Calculated properties

compound  space group  theory  remark  formation energy from the elements [eV/atom]
MgGa2SnAs4  I-42m, tetragonal  DFT (PBEsol)  -  -0.27
CaInAuAl  Cmc2_1, orthorhombic  hybrid DFT (HSE06)  doubtful: it includes the strain energy of another functional's geometry  -0.58
Ti2ZrNi  P4/mmm, tetragonal  OFR2  -  -0.17
YAlF6  Fm-3m  RPA@r²SCAN  -  -4.09